Calculated properties

Q: What does BLYP give for ZnCd7S8 (space group Cm) (remark: doubtful: it includes the strain energy of another functional's geometry)?
A: The excess enthalpy over a mechanical mixture of P63mc ZnS and P63mc CdS is 9.823 meV/atom.